Q: What does r²SCAN+SOC give for N replacing S (site 4 of 5) in ordered SnMoS3.5Te0.5 (space group Cm, No. 8) (1/28 substitution)?
A: The density of states within about 0.4 eV of the Fermi level is 0.365 states/eV per atom.

Q: What does HISS give for Ag replacing Mg in Sn2Cu2Mg2Sr (space group R-3m, No. 166) (1/8 substitution)?
A: The density of states within about 0.4 eV of the Fermi level is 0.153 states/eV per atom.

Task: estimate the HSE06 hybrid DFT result for Sc replacing Cu in chalcopyrite copper gallium selenide (space group I-42d, No. 122) (1/8 substitution).
Answer: calculated widest gap near the Fermi level 1.186 eV and calculated gap between filled and empty levels 0.000 eV
When undoped CuGaSe2 (chalcopyrite, I-42d) is measured, the band gap is 1.67 eV.

Q: What does BLYP give for InAl2Cu3Ag6 (space group C2/m, No. 12)?
A: The density of states within about 0.4 eV of the Fermi level is 0.300 states/eV per atom.

Task: estimate the r2SCAN meta-GGA result for AlPt2Mn (110) (space group P4/mmm, No. 123) (slab thickness = 4.0 Å) (remark: not the ground state).
Answer: density of states within about 0.2 eV of the Fermi level 0.354 states/eV per atom and largest spin moment on one atom 4.433 μB

Q: What does HSE06 hybrid DFT give for Sr6AsPSb2 (space group Pmm2)?
A: The formation energy is -1.19 eV per atom.

Q: What does rev-vdW-DF2 give for Al8Cu (100) (space group I4/mmm, No. 139) (slab thickness = 8.4 Å)?
A: The density of states within about 0.2 eV of the Fermi level is 0.349 states/eV per atom.

Task: estimate the MS-PBEl result for the (110) surface of Ta5Ru (space group P4/mmm) (11.3 Å film).
Answer: density of states within about 0.2 eV of the Fermi level 0.936 states/eV per atom

Task: estimate the r2SCAN meta-GGA result for Zn4PdPt5 (110) (space group P4/mmm, No. 123) (slab thickness = 7.9 Å).
Answer: density of states within about 0.2 eV of the Fermi level 0.477 states/eV per atom

Q: What does r2SCAN meta-GGA give for the (100) surface of WFe2Ni (space group I-4m2) (5.4 Å film)?
A: The mean distance to the nearest neighbour is 2.492 Å, the distance between the film's outermost nuclei is 3.837 Å and the shortest distance between two atoms is 2.428 Å.

Task: estimate the PBEsol+DMFT result for PdCo5Fe (space group R3m, No. 160).
Answer: largest lasting moment of a d shell in the paramagnet 1.611 μB, largest instantaneous moment of a d shell 2.316 μB and mass enhancement of the quasiparticles 2.505

Task: estimate the r2SCAN meta-GGA result for Hf replacing Nb (site 2 of 7) in Nb13Ti3 (space group Amm2, No. 38) (with 3.85% hafnium).
Answer: density of states within about 0.4 eV of the Fermi level 1.400 states/eV per atom

Task: estimate the GAM result for Cd substituting for In in InGa2AlAs4 (space group Pmm2) (1 in 4) (remark: doubtful).
Answer: net spin moment of the cell 0.332 μB and largest spin moment on one atom 0.037 μB

Task: estimate the DFT (PBEsol) result for ordered Mg0.2Cd0.2Zn0.6Te (100) (space group Imm2, No. 44) (slab thickness = 6.6 Å).
Answer: surface energy 0.34 J/m²

Task: estimate the DFT (PBEsol) result for a (10-10) film of TiTaAl (about 8 Å thick, with In for the outermost Al).
Answer: density of states within about 0.2 eV of the Fermi level 0.894 states/eV per atom

Q: What does HSE06 hybrid DFT give for a neutral missing O atom in Nb6O (space group C2/m, No. 12) (supercell size: 28 atoms, chemical potential limit: Nb-rich) (remark: doubtful: it includes the strain energy of another functional's geometry)?
A: The formation energy is 0.55 eV.

Task: estimate the HSE06 hybrid DFT result for MnSnSb2O8 (space group Cmmm) (remark: not the ground state).
Answer: density of states within about 0.4 eV of the Fermi level 0.074 states/eV per atom, spin polarisation near the Fermi level 98.43 % and largest spin moment on one atom 4.364 μB

Q: What does HSE06 hybrid DFT give for a neutral S-on-Se antisite in SnCdCu2S3Se (space group Cm, No. 8) (32 atoms per supercell)?
A: The calculated gap between filled and empty levels is 1.011 eV.

Q: What does DFT (PBEsol) give for a neutral missing Cr atom (next to 8 Cr) in Cr3V (space group P4/mmm, No. 123) (32 atoms per supercell)?
A: The density of states within about 0.4 eV of the Fermi level is 0.793 states/eV per atom.

Task: estimate the r²SCAN+rVV10 result for the (11-20) surface of CsMnVCl6 (space group P312) (9.5 Å film).
Answer: largest spin moment on one atom 4.567 μB

Q: What does DFT (PBEsol) give for a neutral missing In atom in In2Mg4N (space group I4_1/amd, No. 141) (28-atom cell, μi = μi(pure element))?
A: The formation energy is 1.33 eV.

Task: estimate the DFT (PBEsol) result for Zn4Mg2Se4STe (space group Cm, No. 8).
Answer: formation energy -0.79 eV per atom

Task: estimate the PET-MAD-S 1.6 (machine-learned potential) result for a neutral missing Ti atom in ZnPt9Ti2 (space group P4/mmm, No. 123) (24-atom cell, μi = μi(pure element)).
Answer: formation energy 4.27 eV

Task: estimate the DFT (PBEsol) result for a neutral Te vacancy in CsAuTeSe2 (space group C2/c) (30-atom cell, from the pure elements).
Answer: formation energy 0.48 eV